formula & symmetry & method & Drude plasma frequency [eV] & rms band velocity at the Fermi level [×10⁵ m/s] & product of resistivity and mean free path [×10⁻¹⁶ Ω m²] & minimum unscreened plasma frequency [eV] & maximum Drude plasma frequency [eV] & electrical resistivity times electron mean free path (ρ·λ) for transport along the best axis [×10⁻¹⁶ Ω m²] \\
\hline
Pd3Cd & I4/mmm & r²SCAN & 4.63 & 4.86 & 13.1 & 4.26 & 4.81 & 11.9 \\
K$_{2}$Ni$_{2}$PuS$_{4}$ & C2/m & r²SCAN & 1.07 & 1.47 & 76.3 & 0.04 & 1.38 & 46.1 \\
Sc$_{3}$MnAl$_{3}$Sn$_{2}$ & P-62m & r²SCAN & 2.10 & 2.29 & 29.0 & 1.88 & 2.49 & 22.5 \\
YMn2P2 & I4/mmm & r²SCAN & 2.41 & 2.56 & 23.8 & 2.38 & 2.47 & 22.0 \\
Ni$_{6}$Cu$_{5}$In & P2/m & r²SCAN & 4.42 & 3.65 & 10.3 & 3.90 & 4.88 & 9.03 \\
CaLaNi$_{8}$C$_{2}$ & P6/mmm & r²SCAN & 2.59 & 2.19 & 17.7 & 2.23 & 3.19 & 11.5 \\
Ta2Cr3Mn & R-3m & r²SCAN & 2.61 & 2.18 & 17.7 & 1.91 & 2.90 & 15.2 \\
MgNi4B & P6/mmm & r²SCAN & 3.88 & 3.37 & 12.0 & 3.54 & 4.04 & 10.7 \\